Calculated properties

## tetragonal Zn7STe6 (I-4m2, tetragonal)
PET-OMat-S (machine-learned potential) results
lowest zone-center optical phonon frequency (negative if imaginary): 32.29 cm⁻¹

## tetragonal UCoP2 (P4/nmm, tetragonal), uniaxially strained by +1% along [001]
DFT-PBEsol results
⟨ε⊥⟩: -0.319 %

## rhombohedral InScO3 (R3m, rhombohedral)
DFT-PBEsol results
lowest zone-center optical phonon frequency (negative if imaginary): 109.6 cm⁻¹

## TiAsS4 (P2/m)
rev-vdW-DF2 results
average DOS within approximately ±0.2 eV of the Fermi level: 0.468 states/eV per atom

## rhombohedral FeCuS3 (R-3, rhombohedral)
DFT (r2SCAN) results
calculated electronic band gap: 0.00 eV

## MnFePt2Ni2 (P2)
PET-OMat-S (machine-learned potential) results
remark: doubtful
G_VRH: 72.52 GPa
isotropic Young's modulus in the Voigt–Reuss–Hill (VRH) scheme: 170.4 GPa
Poisson's ratio (Hill): 0.175
aggregate compressional wave velocity VP: 3.745 km/s
transverse sound velocity vt of the polycrystalline aggregate: 2.351 km/s
θD from the mean sound velocity: 327.4 K

## monoclinic LaBiH2I4 (C2/m, monoclinic)
SOGGA results
conduction-band effective mass: 0.50 m0

## tetragonal LiAgCrO4 (I-4, tetragonal), uniaxially strained by +1.2% along [001]
DFT-PBEsol results
photon energy at which the absorption coefficient reaches 10 μm⁻¹: 1.833 eV
spectral reflectance at 589 nm: 31.33 %
index of refraction at 589 nm: 3.085
imaginary refractive index (589 nm): 1.133
index of refraction at 193 nm: 1.751
imaginary refractive index (193 nm): 1.012